Computed values

Calculations on trigonal Li$_2$HfAs$_2$ (space group P-3m1) with DFT (r2SCAN) yield a magnetization M of 0.00 Bohr magnetons per atom.
With r2SCAN+rVV10, we obtain for rock-salt CuI a magnetization M of 0.00 Bohr magnetons per atom.
Calculations on rhombohedral Pd$_2$Sn$_3$Bi (space group R3m) with DFT (r2SCAN) yield a magnetization M of 0.00 Bohr magnetons per atom.
Calculations on tetragonal NaPt$_2$PbSb (space group P4/nmm) with DFT (r2SCAN) yield a magnetization M of 0.00 Bohr magnetons per atom.
Calculations on rhombohedral Tm$_3$Co$_3$Ni$_4$B$_2$ (space group R3m) with DFT-PBE (remark: 4f moments left out) yield a magnetization M of 0.00 Bohr magnetons per atom.
Calculations on triclinic Fe$_8$Si$_3$O$_{16}$ (space group P1) with r2SCAN+U yield a magnetization M of 0.96 Bohr magnetons per atom.
Calculations on monoclinic KAg$_3$Se$_2$ (space group C2/m) with DFT-PBE yield a magnetization M of 0.00 Bohr magnetons per atom.
Calculations on rhombohedral NaCaAl$_4$ (space group R-3m) with DFT (r2SCAN) yield a magnetization M of 0.00 Bohr magnetons per atom.
Calculations on tetragonal Tl$_2$AgAuTe$_4$ (space group I-4) with DFT (r2SCAN) yield a magnetization M of 0.00 Bohr magnetons per atom.
With r2SCAN+U, we obtain for Li2MnOF3 (space group C2/m) (remark: the magnetic order is undecided) a magnetization M of 0.57 Bohr magnetons per atom.
Calculations on SnTa2MoS6 (space group P6322) with r2SCAN+rVV10 yield a magnetization M of 0.00 Bohr magnetons per atom.
With DFT (r2SCAN), we obtain for tetragonal HfYbNa2F8 (space group I-4) a magnetization M of 0.00 Bohr magnetons per atom.
With r2SCAN+D4, we obtain for BiSCl (space group P3m1) a magnetization M of 0.00 Bohr magnetons per atom.
With r2SCAN+rVV10, we obtain for CsBi (space group P21/c) a magnetization M of 0.00 Bohr magnetons per atom.
Calculations on ScTiO3 (space group Pnma) with DFT (r2SCAN) yield a magnetization M of 0.20 Bohr magnetons per atom.
With r2SCAN+rVV10, we obtain for BaVO2N (space group Cm) a magnetization M of 0.00 Bohr magnetons per atom.
Calculations on trigonal CrZr$_3$O$_9$ (space group P-3) with r2SCAN+rVV10 yield a magnetization M of 0.00 Bohr magnetons per atom.
Calculations on tetragonal SrPbS$_2$ (space group P4/mmm) with r2SCAN+rVV10 yield a magnetization M of 0.00 Bohr magnetons per atom.
With hybrid DFT (HSE06), we obtain for monoclinic BiB$_2$O$_3$F$_3$ (space group Cm) a magnetization M of 0.00 Bohr magnetons per atom.
With r2SCAN+rVV10, we obtain for triclinic Co$_3$O$_5$ (space group P-1) a magnetization M of 0.00 Bohr magnetons per atom.
With r2SCAN+rVV10, we obtain for monoclinic LiVMoO$_6$ (space group Cm) a magnetization M of 0.00 Bohr magnetons per atom.
With DFT-PBEsol, we obtain for tetragonal RbLaF$_4$ (space group P4/mmm) a magnetization M of 0.00 Bohr magnetons per atom.
Calculations on TaCoB (space group P-62m) with DFT-PBE yield a magnetization M of 0.00 Bohr magnetons per atom.
Calculations on Ta4Nb2N3 (space group C2/m) with DFT (r2SCAN) yield a magnetization M of 0.00 Bohr magnetons per atom.